Simulation summary

- ordered InAs₀.₇₅Sb₀.₂₅ (P4̄m2): DFT (PBEsol) E_f -0.15 eV atom⁻¹
- CdAlB₄ (Immm): r2SCAN+D3(BJ) (remark: doubtful: it includes the strain energy of another functional's geometry) E_f 0.31 eV atom⁻¹